tetragonal rutile SnO2, magnesium on the tin site (MgSn), charge -1, spin 1/2, about Cs symmetry, nucleus: Sn with 6 O at 2.01 to 2.08 Å, 4.66 Å from the atom with the most spin
functional: PBEsol on HSE06 geometries
remark: the isotropic part lacks core polarization
a_iso(¹¹⁹Sn): 37.6 MHz
¹¹⁹Sn dipolar hyperfine coupling T (A∥ = a_iso + 2T): 0.47 MHz